DFT results

1. Ti2VO6 in P42/mnm: r²SCAN+rVV10 volume 10.1 Å³/atom
2. tetragonal Ba3VO5 in I4/mcm: r²SCAN+U density 5.74 g/cm³, energy above competing phases -7 meV/atom
3. orthorhombic V2Mo2Fe2Si5 in Ibam: DFT-PBEsol formation energy -0.52 eV/atom
4. cubic ZnCo3Te4 in P-43m: HSE06, on the structure from r²SCAN electronic permittivity in HSE06 7.83
5. tetragonal LiZr2RhIrCuSn2 in P-4m2: DFT-HSE06 computed least direct gap 1.34 eV
6. hexagonal MgNb2N3 in P63/mcm: DFT-r2SCAN volume 10.3 Å³/atom
7. rhombohedral ordered GaGe0.5Si2.5As in R-3m: DFT-PBEsol bulk modulus 80 GPa
8. cubic BiRhTe in P213, temperature: 300: DFT-r2SCAN lattice thermal conductivity along c at 300 K by the Boltzmann equation in r2SCAN 9.63 W/(m K)
9. tetragonal Li3SnGe2 in I41/a: r²SCAN, from the optical spectrum plasma energy of the free electrons 1.57 eV
10. tetragonal Sc3C4 in P4/n: DFT-r2SCAN volume 12.0 Å³/atom
11. Ag5Zn3Al3 in P3m1: DFT-r2SCAN magnetic moment 0.00 μB/atom
12. LiFe2CrRh2O8 in P43212, temperature: 300, grain: 50: r²SCAN+U (remark: without scattering by spins) lattice thermal conductivity in its best direction at 300 K by the Boltzmann equation in r2SCAN+U 23.48 W/(m K), mean lattice thermal conductivity with one isotope of each element at 300 K by the Boltzmann equation in r2SCAN+U 22.61 W/(m K), lattice thermal conductivity along a at 300 K by the Boltzmann equation in r2SCAN+U 22.00 W/(m K), lattice thermal conductivity along b at 300 K by the Boltzmann equation in r2SCAN+U 22.00 W/(m K), lattice thermal conductivity along c at 300 K by the Boltzmann equation in r2SCAN+U 23.48 W/(m K)